DFT results

Calculations on a (100)-oriented In3PAsSb surface (Imm2) (6.6 Å slab) with vdW-DF-cx yield an electron affinity of 4.36 eV.